Calculated properties

Task: estimate the r²SCAN on r²SCAN+rVV10 geometries result for the (21-30) 180° domain wall in wurtzite Al0.833Ga0.167N (IDB* structure, kink-kink separation 2.5 cells, kink-mediated wall motion using the existing kinks, one random occupation of 216 sites) (remark: not checked against measurements).
Answer: EDW 300 mJ/m²

Q: What does LDA on r²SCAN+rVV10 geometries give for the 180° domain wall on (110) in tetragonal PbTiO3 (at +1% biaxial strain across the polar axis) (remark: not checked against measurements)?
A: The EDW is 158.4 mJ/m².

Task: estimate the r²SCAN result for the 180° domain wall on (21-30) in wurtzite ZnO (an IDB* with a kink every 2½ cells, whose step moves those kinks, at +4% biaxial strain across the polar axis) (remark: not checked against measurements).
Answer: EDW 137.1 mJ/m², domain-wall migration barrier per unit area 44.3 mJ/m² and polarisation difference between the two domains separated by the wall 135.1 μC/cm²

Task: estimate the LDA on r²SCAN+rVV10 geometries result for the (11-20) 180° domain wall in wurtzite LiI (armchair wall separating inversion domains) (remark: not checked against measurements).
Answer: EDW 34.4 mJ/m² and domain-wall migration barrier per unit area 35.0 mJ/m²

Q: What does LDA on r²SCAN+rVV10 geometries give for the 180° domain wall on (10-10) in wurtzite Al0.741Sc0.130Y0.130N (the zigzag inversion boundary IDB*, one random arrangement of 216 sites) (remark: not checked against measurements)?
A: The EDW is 155 mJ/m² and the average barrier to domain-wall displacement by one step with the wall constrained to stay planar is 366 mJ/m².

Q: What does HSE06 on r²SCAN+rVV10 geometries give for the 180° polarization domain wall on the (010) plane of orthorhombic Hf0.821Ce0.179O2 (space group No. 29, Pca2_1) (tetragonal mode changing sign across the wall, no offset between polar layers, locally Pbca, one random occupation of a 168-site cell) (remark: not checked against measurements)?
A: The EDW is -4 mJ/m² and the mean barrier for the wall to move one step, held flat (with oxygen crossing the cation plane) is 351 mJ/m².

Task: estimate the HSE06 on r²SCAN+rVV10 geometries result for the 180° domain wall on (11-20) in wurtzite Al0.917In0.083N (the armchair inversion boundary, one random arrangement of 240 sites) (remark: not checked against measurements).
Answer: EDW 278 mJ/m² and average barrier to domain-wall displacement by one step with the wall constrained to stay planar 311 mJ/m²

Q: What does r²SCAN give for the 180° domain wall on (31-40) in wurtzite GaN (an IDB* with a kink every 3½ cells, whose step moves those kinks, at -3% biaxial strain across the polar axis) (remark: not checked against measurements)?
A: The EDW is 424.6 mJ/m², the domain-wall migration barrier per unit area is 196.2 mJ/m² and the polarisation difference between the two domains separated by the wall is 292.7 μC/cm².

Task: estimate the r²SCAN result for the (10-10) 180° domain wall in wurtzite GaP (IDB*, zigzag orientation, biaxial strain ε = +3% in the plane normal to [0001]) (remark: not checked against measurements).
Answer: EDW 196.4 mJ/m², domain-wall migration barrier per unit area 463.8 mJ/m² and polarisation difference between the two domains separated by the wall 178.7 μC/cm²

Q: What does LDA on r²SCAN+rVV10 geometries give for the (10-10) 180° domain wall in wurtzite Al0.917Ga0.083N (IDB* (zigzag) domain wall, one random supercell of 216 sites, no configurational averaging) (remark: not checked against measurements)?
A: The EDW is 272 mJ/m² and the average barrier to domain-wall displacement by one step with the wall constrained to stay planar is 539 mJ/m².

Q: What does HSE06 on r²SCAN+rVV10 geometries give for the 180° polarization domain wall on the (100) plane of orthorhombic ZrO2 (space group No. 29, Pca2_1) (with the tetragonal pattern reversed and the polar layers shifted by half a cell) (remark: not checked against measurements)?
A: The EDW is 763.7 mJ/m² and the coherent domain-wall motion barrier per step, with O kept in its cation tetrahedron is 233.6 mJ/m².

Q: What does GGA-PBEsol give for the (21-30) 180° domain wall in wurtzite MgTe (at -3% biaxial strain transverse to the polar axis, IDB* domain wall, kink-to-kink distance 2½ cells, step carried by the kinks already present) (remark: not checked against measurements)?
A: The EDW is 94.9 mJ/m², the domain-wall migration barrier per unit area is 66.1 mJ/m² and the polarisation difference between the two domains separated by the wall is 95.7 μC/cm².